DFT results

crystal & space group & theory & surface energy [J/m2] \\
\hline
Mg₂Sc₃TiS₈ (101̄1) surface & R3̄m & r2SCAN meta-GGA & 0.8 \\